DFT results

According to HSE06 hybrid DFT, Sb on the Si site in beta-SiB3 (lattice site 8i, frac. coords [0.23, 0.25, 0.56]) (remark: further charges may be stable) has a donor level (+/0) above E_v of 2.13 eV and a donor level (+/0) below E_c of 0.05 eV.
At the r2SCAN with HSE06 band edges level, Mg on the La site in double perovskite La2ZnTiO6 shows a transition level (+/-) above E_v of 0.61 eV and a transition level (+/-) below E_c of 4.07 eV.